Computed values

compound	symmetry	system	functional	remark	result
Cd2Zn6S7Se	P3m1	-	PBEsol	-	volume 21 Å³ per atom
Cd3S2Se	P3m1, #156	-	PBE	-	volume 27 Å³ per atom
MoW3GeSi7	Cm, #8	+2.4% (001) biaxial strain	r2SCAN	-	density of states within about 0.4 eV of the Fermi level 0.134 states/eV per atom; mean in-plane stress, positive in tension 11.65 GPa
AlGa5P4As2	P3m1, #156	-	WC	-	calculated smallest direct gap 0.782 eV
MoTa2O8	Cmmm, #65	-	PBE	doubtful	density of states within about 0.4 eV of the Fermi level 0.052 states/eV per atom
AlInSb2	R3m, #160	-	PBE	-	elastic constant C33 82.32 GPa; elastic constant C44 20.93 GPa; Poisson's ratio (Hill average) 0.264; Vickers hardness (empirical estimate) 3.547 GPa; longitudinal speed of sound in a polycrystal 3.903 km/s; transverse speed of sound in a polycrystal 2.208 km/s
Ta3NbC4	Cmmm	-	PET-MAD-S 1.6 (machine-learned potential)	-	bulk modulus 248 GPa
Ga2In3P4As	R3m, #160	uniaxial strain ∥ [0001]: +0.75%	PBE	doubtful: the gap is so narrow that the bands may be inverted	electron effective mass 0.03 electron masses